First-principles data

We ran r²SCAN on Ga3S4 (#227) and found that its spread of the superconducting gap over the Fermi surface in r2SCAN, with any correction for spin-orbit coupling is 36 %, its London penetration depth without defects in r2SCAN, with any correction for spin-orbit coupling is 58 nm, its coherence length without defects in r2SCAN, with any correction for spin-orbit coupling is 400 nm, its product of λ and the phonons' mean square energy in r2SCAN, with any correction for spin-orbit coupling is 320 meV², its logarithmic mean energy of the phonons that couple in r2SCAN, with any correction for spin-orbit coupling is 17.7 meV and its depairing current density without defects is 7.4 MA/cm².

We ran r²SCAN on Ag2MgSiSe3S (Pc) and found that its calculated least direct gap is 2.03 eV.

We ran r²SCAN on the (021) surface of FeZrSbO6 (P21/c) and found that its ionization potential is 6.56 eV.

We ran r²SCAN on Ba2YCu2CoO7 (Ima2) and found that its bulk modulus is 103 GPa.

We ran r²SCAN+rVV10 on CdIn2GeN4 (#121) and found that its calculated band gap is 0.44 eV.

We ran GGA-PBEsol on Bi3AsSe2 (#15) (wavelength: 555, thickness: 200) and found that its yellowness b* is -1, its chroma C* is 1, its share of sunlight that a flat surface absorbs is 21 %, its transmittance of daylight through a film 200 nm thick is 0.00 %, its width of the hyperbolic range of photon energy is 0.00 eV and its contrast of the reflectance between polarisations at 555 nm is 5 points.

We ran r²SCAN on ordered BaGe0.5Si1.5O5 (#4) and found that its volume is 15.4 Å³ per atom.

We ran r²SCAN on MnGaGe (P4/nmm) and found that its density is 6.73 g/cm³, its energy above competing phases is 38 meV/atom, its cohesive energy is 3.43 eV/atom and its states at Fermi level is 0.43 per eV per atom.